According to optB88-vdW//rev-vdW-DF2, the reaction Ru(acac)2* → Ru(acac)* + acac* on Al/Ru-terminated RuAl(110) (acac: acetylacetonate) (remark: the same calculation in rev-vdW-DF2 missed its lab check; a much lower path may exist; DFT didn't follow the whole path) has an activation barrier from the adsorbed reactant of 1.68 eV.

According to DD-PBE0, Cl_i in a-Ga-Zn-O (Ga:Zn = 5:1) (Fermi energy at E_C, chemical potential set by ½Cl2) (remark: a learned potential made the glass; not checked against measurements) has a standard deviation over sites of the formation energy (charge -1) of 0.24 eV.

According to DFT (r2SCAN), cubic NbN (Fm-3m, No. 225) (under equibiaxial tensile strain in the (110) plane, relaxed along the normal) (remark: in r2SCAN the structure is unstable, or nearly so, even before it's strained) has a strain energy (at 20% biaxial strain) of 826.0 meV/atom, a strain energy (at 22% biaxial strain) of 979.3 meV/atom, a strain energy (at 24% biaxial strain) of 1141.6 meV/atom, a strain energy (at 26% biaxial strain) of 1310.3 meV/atom, a strain energy (at 28% biaxial strain) of 1481.4 meV/atom and a strain energy (at 30% biaxial strain) of 1653.1 meV/atom.

At the r²SCAN+rVV10 level, a Cr monomer at a close-packed step on Ni(100) (remark: this method missed its lab check on barriers) shows a hopping barrier on the upper terrace of 0.390 eV, a hopping barrier along the step's foot of 0.249 eV, a barrier for descending the step by a hop, from its upper edge of 0.861 eV, a Ehrlich-Schwoebel barrier by a hop (descent saddle less terrace saddle) of 0.547 eV, a barrier for descending the step by exchange, from its upper edge of 0.944 eV and a Ehrlich-Schwoebel barrier by exchange (descent saddle less terrace saddle) of 0.630 eV.

At the ωB97M-V/SMD//B3LYP-D4 level, aqueous-phase Br2 oxidation of the Si-H bond, with Si(OSiH3)3-H as a cluster model of the native oxide of silicon (3 additional explicit water molecules, 1 M etchant, single-step oxidation) (remark: this method missed its lab check) shows a Gibbs energy barrier at 25 °C (largest rise from the reactants or any minimum reached first) of 63.9 kJ/mol, a log10 of the Eyring rate per bond in s⁻¹ (25 °C, 1 mol/L of etchant) of 1.6 and a log10 of the second-order Eyring rate constant per bond in L mol⁻¹ s⁻¹ (25 °C, dilute limit) of 1.6.

At the HSE06 on r²SCAN+rVV10 geometries level, a bilayer of H-WSeTe (Se-W-Te from the bottom) in AbA CaC stacking (stacking sequence read from the bottom up, capital letters denote anions) (remark: not checked against measurements) shows a valence band maximum relative to the vacuum above (at K) of -4.169 eV, a share of the valence band maximum on layer 1 from the bottom of 99 %, a share of the valence band maximum on layer 2 from the bottom of 1 %, a conduction band minimum relative to the vacuum above (at K) of -3.104 eV, a share of the conduction band minimum on layer 1 from the bottom of 0.00 % and a share of the conduction band minimum on layer 2 from the bottom of 100 %.

At the r²SCAN ΔSCF on r²SCAN+rVV10 geometries level, an F atom (bonded to B, and to Hf of the surface; F-B 1.45 Å, F-surface Hf 2.29 Å) of intact adsorbed BF3 on bare monoclinic HfO2(001) (coverage 0.95 per nm²) (remark: not checked against measurements; the surface is metastable, as it has a lower form; partly dissociated, with a bond stretched by over 18%; at best metastable, as a reacted form is lower; a bond of the surface opens) shows a core-level F 1s binding-energy shift (relative to F bonded to B in gaseous BF3) of -2.61 eV, an initial-state part of the F 1s shift (relative to F bonded to B in gaseous BF3) of -0.30 eV and a final-state (screening) part of the F 1s shift (relative to F bonded to B in gaseous BF3) of -2.31 eV.

According to DFT (PBEsol), substitutional P–V_Al pair diffusion along the Σ3 (112)[1-10] symmetric tilt grain boundary in CsCl-type IrAl (remark: not checked against measurements) has a migration barrier (along [1-10]) of 2.67 eV, a migration barrier (along [11-1]) of 3.07 eV, a migration barrier in the easiest direction minus the bulk's of 0.11 eV and a migration barrier in the easiest direction minus the bulk's, plus the segregation energy of -0.62 eV.

According to RPBE on r²SCAN geometries, vacancy-mediated Ge diffusion in cubic RuSi (Pm-3m, No. 221) (substitutional on the Si site, paired with V_Si) (remark: the same calculation in r2SCAN missed its lab check) has an activation energy of diffusion at a fixed vacancy concentration of 1.71 eV.

According to self-consistent HSE06 on r²SCAN+rVV10 geometries, a Pca2_1 ZrO2(001) ferroelectric capacitor with Ni-terminated NiSi2(001) electrodes under short-circuit boundary conditions (8 cation layers thick, fluorite-type NiSi2 strained to match the film, abrupt interfaces, single domain, polarization relative to cubic fluorite) (remark: not checked against measurements; the electrode is strained by up to 5.8%; sensitive to the k-mesh; a hybrid is unreliable in the metal) has an out-of-plane electric field in the film (negative if it opposes the polarization) of 2.0 MV/cm.

According to PBEsol on r²SCAN geometries, F on O's site (3.8 Å into the orthorhombic Hf0.5Zr0.5O2 from the electrode's outer plane that the polarization points towards; nearest its centre are F at 0.0 Å, Hf at 2.1 Å and Zr at 2.2 Å) in a stack of orthorhombic Hf0.5Zr0.5O2 thin film between (111)-oriented TiN electrodes, with 5.6 additional oxygen atoms per square nanometer (remark: atoms' shifts narrowly missed their lab check; one small model of the interface; the oxide has a head-to-head domain wall) has an initial-state Hf 4f binding-energy shift caused by the defect (one atom 3.5 Å from the defect's centre) of 0.05 eV.

According to r²SCAN ΔSCF, a Zn atom (neighbours O at 1.95, 1.98 and 1.99 Å; H at 1.74 Å; nearest metal Zn at 2.75 Å; 1.74 Å from the defect) at an O vacancy holding one H (charge +1; as H on metal; the missing O was bonded to 3 In and 1 Zn; nearest metals Zn at 2.0 Å, In at 2.3 Å, In at 2.4 Å, In at 2.8 Å and In at 2.8 Å) in amorphous In-Ga-Zn oxide (In:Ga:Zn = 5:1:6) (remark: not checked against measurements; a learned potential made the glass; without the cell's charged background, about 0.2 eV higher per unit of positive charge) has a core-level Zn 2p binding-energy shift (relative to its element's mean in the defect-free film) of 0.45 eV.

According to r²SCAN+rVV10, hydroxylated α-Al2O3(1-102), with 4.1 terminal OH and 4.1 bridging OH per nm², after adsorbing 6.6 HCl per nm² (1.22 nm² slab cell) (remark: a rebuilt layer, which a real surface needn't reach; from a provisional projection; the starting surface has a lower form) has a mean H-O ICOHP (added H bonded to 1 O) of -8.88 eV and a mean H-O bond order ICOBI (added H bonded to 1 O) of 0.73.

At the HSE06 ΔSCF on r²SCAN geometries level, the O atom (of those within 4 Å) whose 1s level changes most at interstitial H (charge -1) in a-In-Zn-O (cation ratio In:Zn = 1:5) (remark: not checked against measurements; a learned potential made the glass; some sites aren't minima in HSE06; some sites include a lasting rearrangement of the glass; most sites probably have a lower form) shows a scatter (1σ) of the core-level O 1s binding-energy shift (over 24 sites) of 0.39 eV.

At the HSE06-D3(BJ)//r²SCAN+rVV10 with a ωB97M-V cluster correction level, the reaction F* + H* → HF(g) (recombinative desorption) at neighbouring atoms of two dimers in one row (Ge-F and Ge-H) on otherwise H-covered Ge(001)-2×1 (2.56 nm² cell) (remark: not checked against measurements) shows a reaction energy (to the separated products) of 2.09 eV, a reaction energy (to the adsorbed products, before desorption) of 1.68 eV and a desorption energy of the gaseous product of 0.41 eV.

According to r²SCAN+rVV10, the reaction Al-O + H2 → Al-H + H-O of one molecule with one Al-O bond in amorphous HfAl2O5 (at one 1.79 Å bond picked as typical, with the attacked Al bonded to 4 O, and the leaving O to 1 Al and 2 Hf at angles of 120° and 128° to the bond, with the molecule beside it, before it reacts) (remark: a learned potential made the glass) has a Bader charge of the attacked Al of 2.49 e, a Bader charge of the leaving O of -1.43 e, a Bader charge of the molecule's attacking H of 0.01 e and a Bader charge of the transferred H of -0.02 e.